Mo2SSe2Te [Pm, no. 6] (-2% uniaxial strain along [010]) was studied in rev-vdW-DF2, where its E(ε) − E(0) equals 4.586 meV per atom and its uniaxial stress (tension positive) equals -3.471 GPa. SnGe3 [P3m1] (+1.5% biaxial strain in the (11-20) plane, other dimensions held) was studied in SevenNet-l3i5 (machine-learned potential), where its E(ε) − E(0) equals 4.364 meV per atom and its half-trace of the in-plane stress tensor (compression negative) equals 1.706 GPa. Li6PBi [P-6m2, no. 187] (+1.5% biaxial strain in the (0001) plane) was studied in PBE+D3(BJ), where its E(ε) − E(0) equals 2.453 meV per atom and its half-trace of the in-plane stress tensor (compression negative) equals 1.529 GPa. Sc5In2N7 [C2/m, no. 12] (-0.75% biaxial strain in the (001) plane) was studied in r2SCAN, where its E(ε) − E(0) equals 2.111 meV per atom and its half-trace of the in-plane stress tensor (compression negative) equals -3.503 GPa. Within PET-MAD-S 1.6 (machine-learned potential), PtPdSi4 [R-3m, no. 166] (+3% shear strain between [1-100] and [0001]) is found to have an E(ε) − E(0) of 0.679 meV per atom and a τ_shear of 0.520 GPa. 2H-CuAlO2 (-1.5% uniaxial strain along [0001]) was studied in PBEsol, where its E(ε) − E(0) equals 4.061 meV per atom. Within PBE, NbAs [I41md, no. 109] (-1.5% uniaxial strain along [100]) is found to have an E(ε) − E(0) of 2.018 meV per atom and a uniaxial stress (tension positive) of -2.618 GPa. GeSiN2O [Cm, no. 8] (+0.5% uniaxial strain along [100]) was studied in PET-MAD-S 1.6 (machine-learned potential), where its E(ε) − E(0) equals 0.174 meV per atom and its uniaxial stress (tension positive) equals 0.875 GPa. Na4AsBr [I4/mmm] (-1% biaxial strain in the (001) plane) was studied in PET-OMAD-S (machine-learned potential), where its E(ε) − E(0) equals 0.789 meV per atom and its half-trace of the in-plane stress tensor (compression negative) equals -0.451 GPa. TiPBr [P-6m2, no. 187] (+0.75% biaxial strain in the (0001) plane) was studied in vdW-DF2, where its E(ε) − E(0) equals 1.162 meV per atom and its half-trace of the in-plane stress tensor (compression negative) equals 0.937 GPa. epsilon-Ti2N [P42/mnm] (-1.5% uniaxial strain along [100]) was studied in MACE-MPA-0 (machine-learned potential), where its E(ε) − E(0) equals 1.932 meV per atom and its uniaxial stress (tension positive) equals -3.395 GPa. CaZn2Cu3 [Cmmm] (-3% uniaxial strain along [100]) was studied in r2SCAN, where its E(ε) − E(0) equals 4.480 meV per atom and its uniaxial stress (tension positive) equals -2.995 GPa. Within PET-OMAD-S+D3(BJ) (machine-learned potential), 2H-WSSe (+2% biaxial strain in the (0001) plane) is found to have an E(ε) − E(0) of 12.54 meV per atom and a half-trace of the in-plane stress tensor (compression negative) of 5.520 GPa. Ge7C [P3m1, no. 156] (-1.6% biaxial strain in the (0001) plane) was studied in PET-MAD-S 1.6 (machine-learned potential), where its E(ε) − E(0) equals 5.793 meV per atom and its half-trace of the in-plane stress tensor (compression negative) equals -2.954 GPa. Mg4H7F [Amm2, no. 38] (-1% uniaxial strain along [010]) was studied in PBEsol, where its E(ε) − E(0) equals 0.400 meV per atom and its uniaxial stress (tension positive) equals -1.019 GPa. Mn3SSe2 [C2/m, no. 12] (+4.5% biaxial strain in the (010) plane, other dimensions held) was studied in MACE-MPA-0 (machine-learned potential), where its E(ε) − E(0) equals 30.85 meV per atom and its half-trace of the in-plane stress tensor (compression negative) equals 5.411 GPa. Within PBE, wurtzite BeO [P63mc, no. 186] (+2% uniaxial strain along [11-20]) is found to have an E(ε) − E(0) of 3.045 meV per atom and a uniaxial stress (tension positive) of 7.317 GPa. Within PET-OMat-S (machine-learned potential), CaF2-type NiSi2 (+1.2% uniaxial strain along [001]) is found to have an E(ε) − E(0) of 0.476 meV per atom and a uniaxial stress (tension positive) of 0.935 GPa. WCrO6 [P4/mmm] (-3% biaxial strain in the (001) plane, other dimensions held) was studied in PBE, where its E(ε) − E(0) equals 46.85 meV per atom and its half-trace of the in-plane stress tensor (compression negative) equals -21.00 GPa. Within PET-MAD-S 1.6 (machine-learned potential), Sn2GeTe3 [P-3m1] (+1% biaxial strain in the (11-20) plane) is found to have an E(ε) − E(0) of 1.550 meV per atom and a half-trace of the in-plane stress tensor (compression negative) of 0.788 GPa. Within PBE, Cu2ZnSnSe4 [I-42m, no. 121] (+1.6% uniaxial strain along [100]) is found to have an E(ε) − E(0) of 0.750 meV per atom and a uniaxial stress (tension positive) of 0.660 GPa. Within PBEsol, GeSi3 [R3m, no. 160] (-1.5% biaxial strain in the (0001) plane) is found to have an E(ε) − E(0) of 6.254 meV per atom and a half-trace of the in-plane stress tensor (compression negative) of -3.269 GPa. Fe3CoPt3Ni5 [Pmm2, no. 25] (+3% biaxial strain in the (001) plane) was studied in PET-OMat-S (machine-learned potential), where its E(ε) − E(0) equals 15.70 meV per atom and its half-trace of the in-plane stress tensor (compression negative) equals 6.428 GPa. Within PET-MAD-S 1.6 (machine-learned potential), Ag2In2SSe3 [C2, no. 5] (-2.25% uniaxial strain along [100]) is found to have an E(ε) − E(0) of 1.179 meV per atom and a uniaxial stress (tension positive) of -0.601 GPa. A two-dimensional crystal of PbO (+0.5% uniaxial strain along a shortest lattice vector) was studied in PBE, where its E(ε) − E(0) equals -0.007 meV per atom and its uniaxial stress as force per unit width (positive for tension) equals -0.001 N/m. In3Sn [Cmmm, no. 65] (-0.75% biaxial strain in the (010) plane) was studied in LDA (remark: doubtful), where its E(ε) − E(0) equals 0.863 meV per atom. hexagonal-diamond Ge [P63/mmc] (+0.75% biaxial strain in the (0001) plane) was studied in GFN1-xTB (tight binding), where its E(ε) − E(0) equals 1.222 meV per atom and its half-trace of the in-plane stress tensor (compression negative) equals 1.052 GPa. ZnWO4 [P2/c, no. 13] (+1.5% uniaxial strain along [100], other dimensions held) was studied in PBEsol, where its E(ε) − E(0) equals 1.484 meV per atom and its uniaxial stress (tension positive) equals 3.368 GPa. δ-MoN [P63mc, no. 186] (+1.5% biaxial strain in the (0001) plane) was studied in PET-OMAD-S (machine-learned potential), where its E(ε) − E(0) equals 7.104 meV per atom and its half-trace of the in-plane stress tensor (compression negative) equals 7.523 GPa. A sheet of InGaSe2 (+1% biaxial strain in its plane) was studied in PET-OMAD-S (machine-learned potential), where its E(ε) − E(0) equals 1.543 meV per atom and its mean in-plane 2D stress (positive = tensile) equals 0.744 N/m. NiMn [R-3m, no. 166] (+3% biaxial strain in the (0001) plane, other dimensions held) was studied in MEAM (force field), where its E(ε) − E(0) equals 22.49 meV per atom and its half-trace of the in-plane stress tensor (compression negative) equals 9.434 GPa. Within PET-MAD-S 1.6 (machine-learned potential), HfGe3O8 [Cmmm] (-3.6% biaxial strain in the (001) plane) is found to have an E(ε) − E(0) of 34.69 meV per atom and a half-trace of the in-plane stress tensor (compression negative) of -16.14 GPa.